Computed values

## B1 Ni3 O5 (P2/m)
r2SCAN+U results
calculated whole band gap of the insulating spin: 3.02 eV

## Fe1 O20 Ru4 Sr10 (I4/m)
r2SCAN+U results
calculated whole band gap of the insulating spin: 1.72 eV